Ca<sub>5</sub>O<sub>8</sub>Pb<sub>2</sub> (space group Immm); r2SCAN; cell volume per atom 15.3 A^3/atom